We ran DFT-HSE06 on monoclinic ordered In0.5Al0.5BN2 (space group Pm, monoclinic) (uniaxially strained by -2.25% along [001]) and found that its calculated smallest valence-to-conduction band gap at the same k-point is 3.695 eV.

When trigonal Ba1 Mg2 P2 (space group P-3m1, trigonal) is calculated with DFT-HSE06, the calculated smallest valence-to-conduction band gap at the same k-point is 2.506 eV.